The vacancy–germanium complex (V(Y)–Ge(Y)) in cubic yttrium sesquioxide (charge -1, spin 1/2, on the Y site with 6 O at a mean 2.28 Å and the Y site with 6 O at a mean 2.28 Å, about C1 symmetry, nucleus: Y with 6 O at 2.20 to 2.50 Å, 2.22 Å from the atom with the most spin) was studied in DD-PBE0 on HSE06 geometries (remark: this charge is never the stable one), where its Voronoi spin population of the atom equals -0.007 electrons. Within r2SCAN+rVV10, the ligand transfer O* + Hhfac → O-H* + hfac*, which hands hfac to a top Ca atom (originally bonded to 5 O) on bare CaO(100) (1.37 nm² cell) (remark: not checked against measurements) is found to have a reaction energy from the separated reactants to the product of -3.14 eV.